We ran MACE-MPA-0 (machine-learned potential) on TiBi<sub>2</sub>PbO<sub>6</sub> (R3) and found that its G<sub>Hill</sub> is 6.98 GPa, its modulus of elasticity (Hill average) is 20.19 GPa, its elastic constant C<sub>11</sub> is 110.7 GPa, its elastic constant C<sub>12</sub> is 100.4 GPa, its elastic constant C<sub>13</sub> is 38.48 GPa and its elastic constant C<sub>33</sub> is 63.52 GPa. We ran GAM on SrCa2NSb (P4/mmm) and found that its G<sub>Hill</sub> is 39.46 GPa, its modulus of elasticity (Hill average) is 91.95 GPa, its elastic constant C<sub>11</sub> is 96.26 GPa, its elastic constant C<sub>12</sub> is 27.44 GPa, its elastic constant C<sub>13</sub> is 18.57 GPa and its elastic constant C<sub>33</sub> is 90.95 GPa.